DFT results

We ran r2SCAN with HSE06 band edges on a Be substitutional on B in triclinic Sr$_3$Ge$_2$B$_6$O$_{16}$ [No. 2] (most favourable growth environment for this defect, position 2i, (x, y, z) = (0.27, 0.74, 0.3)) (remark: further charges may be stable) and found that its formation energy for E$_F$ in the middle of the band gap is -0.20 eV.
When a F substitutional on O in monoclinic C$_{14}$H$_{14}$BrNO$_5$ [No. 4] (Wyckoff 2a, (x, y, z) = (0.46, 0.91, 0.18), μ$_i$ fixed by the compound's decomposition products) is calculated with r2SCAN+rVV10 with HSE06 band edges, the formation energy for E$_F$ in the middle of the band gap is 0.88 eV.
We ran r2SCAN with HSE06 band edges on a vacancy on the S sublattice in tetragonal CuHg$_2$BS$_4$ [No. 82] (in the growth regime where the defect forms most readily) (remark: further charges may be stable) and found that its formation energy for E$_F$ in the middle of the band gap is 0.49 eV.
When a Pr substitutional on Y in β-Y$_2$Si$_2$O$_7$ [No. 12] (in the growth regime where the defect forms most readily) is calculated with r2SCAN with HSE06 band edges, the formation energy for E$_F$ in the middle of the band gap is 0.34 eV.
We ran r2SCAN with HSE06 band edges on a Be antisite on the Zn site in tetragonal Zn$_3$BeSe$_4$ [No. 121] (Wyckoff position 4d (0, 0.5, 0.25), growth conditions most favorable for the defect) and found that its formation energy for E$_F$ in the middle of the band gap is 0.09 eV.
We ran r2SCAN with HSE06 band edges on a Li substitutional on Ca in rhombohedral Sr$_6$CaZr(BO$_3$)$_6$ [No. 148] (in the growth regime where the defect forms most readily) (remark: further charges may be stable) and found that its formation energy for E$_F$ in the middle of the band gap is 0.48 eV.
We ran r2SCAN with HSE06 band edges on a vanadium substitutional on Zn in rhombohedral ZnGa$_4$As$_4$S [No. 160] (in the growth regime where the defect forms most readily) and found that its formation energy for E$_F$ in the middle of the band gap is 1.22 eV.
We ran r2SCAN with HSE06 band edges on a H interstitial defect in tetragonal Ba$_2$ZnGe$_2$O$_7$ [No. 113] (in the growth regime where the defect forms most readily) (remark: further charges may be stable) and found that its formation energy for E$_F$ in the middle of the band gap is 0.70 eV.
When a H interstitial defect in tetragonal MgBeSe$_2$ [No. 122] (in the growth regime where the defect forms most readily) is calculated with r2SCAN with HSE06 band edges, the formation energy for E$_F$ in the middle of the band gap is 2.01 eV.
When a vacancy on the B sublattice in rhombohedral CaSi(BO$_3$)$_2$ [No. 148] (in the growth regime where the defect forms most readily) is calculated with r2SCAN with HSE06 band edges, the formation energy for E$_F$ in the middle of the band gap is 3.52 eV.
We ran r2SCAN with HSE06 band edges on Tb on Mo's site in MoTeO6 [R-3] (in equilibrium with the phases into which the crystal would decompose) and found that its formation energy for E$_F$ in the middle of the band gap is 5.08 eV.
When Al on Zr's site in perovskite BaZrS3 [Pnma] (in the growth that favours it most) is calculated with r2SCAN+rVV10 with HSE06 band edges, the formation energy for E$_F$ in the middle of the band gap is 1.13 eV.